Computed values

SiSn (space group Cm), -1.5% biaxial strain in the (001) plane / LDA / calculated band-gap energy 0.0 eV
Mg2Hg4Se3Te3 (space group P3m1) / HSE03 / calculated band-gap energy 0.0 eV
ordered CdSe₀.₅Te₀.₅ (space group P3m1), +3% biaxial strain in the (0001) plane / PBE0@PBE / calculated band-gap energy 1.5 eV
ordered Sn₀.₂₅Ge₀.₇₅ (space group P-6m2) / HSE06 / calculated band-gap energy 0.0 eV
wolframite-type scandium tantalate / PBEsol / calculated band-gap energy 4.1 eV
AlBN₂ (space group P-4m2), -2% biaxial strain in the (100) plane / HSE06@PBE / calculated band-gap energy 4.2 eV
ordered AlSe₀.₇₅S₀.₂₅ (space group Cm) / PBEsol+D3 / calculated band-gap energy 1.1 eV
6H-silicon carbide, started as P63mc / PBE / calculated band-gap energy 2.0 eV; vs observed: band gap 3.0 eV (6H, indirect)